DFT results

PBEsol gives CInMn$_{3}$ (Pm$\bar{3}$m, no. 221) an E$_{form}$ of 0.01 eV atom⁻¹.

r2SCAN gives Al3InP2As2 on Si2Ge5Sn at −1.6% strain, cation first (remark: positive if it keeps its carrier in the second material) a valence band offset of 1.30 eV.

r2SCAN+D4 gives monoclinic zinc tungstate an E$_{form}$ of -2.17 eV atom⁻¹. In experiments on it, the formation enthalpy is -294.6 kcal/mol (sanmartinite, 298 K).

r2SCAN+rVV10 predicts that a (10$\bar{1}$) slab of nickel diselenide (NiSe$_{2}$) (P$\bar{1}$, no. 2) (no spin) has a surface energy γ of 0.55 J/m².

r2SCAN (on a learned potential's structures, which DFT didn't relax again where its forces were small, with any size correction from that potential's own relaxations) gives LiCl·H$_{2}$O (P2/c, no. 13) (ion: Li, by: vacancy, directions: 3) a migration barrier E$_{m}$ for 3D Li diffusion by the vacancy mechanism of 0.31 eV.

G₀W₀@r2SCAN (with r2SCAN's spin-orbit coupling added) gives KMoNaO$_{4}$ (Pnma, no. 62) a calculated G0W0+SOC direct band gap of 7.70 eV and a calculated E$_{g}$,dir − E$_{g}$ (G0W0+SOC) of 0.00 eV.

r²SCAN gives Ir$_{2}$PtSn$_{3}$Y$_{3}$ (P$\bar{6}$2m, no. 189) a net magnetization of 0.00 μB per atom.

r²SCAN predicts that an AgCd(211) slab (Pm$\bar{3}$m, no. 221) (remark: perhaps lowered by a distortion) has a surface energy γ of 0.84 J/m².

PBEsol gives Si: the Si(001) surface with 3 P and 3 H added, and 2 Si removed, structure cf1d51 an energy difference ΔE with respect to the starting configuration of 0.03 eV.

DD-RSH-CAM with spin-orbit coupling predicts that RbGeBr3 (P21/m) has a calculated lowest direct band-to-band transition energy minus band gap in DD-RSH-CAM of 0.12 eV.

r²SCAN gives O$_{6}$UW (Fm$\bar{3}$m, no. 225) a net magnetization of 0.00 μB per atom.

PBEsol gives a dilute solid solution of hafnium in copper held at 400 °C and −0.5 GPa (remark: positive pressure is hydrostatic tension) an exchange barrier E$_{ex}$ of 0.270 eV, a solute relaxation volume Ω$_{rel}$ of 10.5 Å3 and an attempt frequency of 3.18 THz.